{"formula": "Ba2 F2 S1", "sg": "P-3m1", "case": "using the Sr₂SF₂ cell parameters", "xc": "HSE06+BSE", "binding energy of the lowest Q = 0 exciton [eV]": 0.682, "E_X (lowest bright state) [eV]": 3.854, "n(589 nm) with excitonic effects": 2.049}
{"formula": "Rb1 Sc1 Se2", "sg": "R-3m", "xc": "DFT (LDA)", "ΔE_f [eV per atom]": -1.66}
{"formula": "Mg4HgSe2Te3", "sg": "Imm2", "xc": "DFT-PBEsol", "ΔE_f [eV per atom]": -0.82}
{"formula": "Ag1 Al1 Cu1 Pt1", "sg": "F-43m", "xc": "SevenNet-l3i5 (machine-learned potential)", "ΔE_f [eV per atom]": -0.29}
{"formula": "Li₂ZrCl₆ (lithium zirconium chloride)", "sg": "R-3", "xc": "MGGAC", "orientationally averaged effective hole mass (harmonic average) [m0]": 1.916}
{"formula": "Cd1 Hg4 S1 Se4", "sg": "Imm2", "xc": "DFT-HSE06", "computed direct band gap [eV]": 0.187}
{"formula": "Al3 Ba2 Si1", "sg": "P-6m2", "xc": "optPBE-vdW", "density of states within about 0.2 eV of the Fermi energy [states/eV per atom]": 0.697}
{"formula": "Cd1 K2 S1 Te2 Zn1", "sg": "Cm", "xc": "DFT-HSE06", "computed E_g [eV]": 2.49}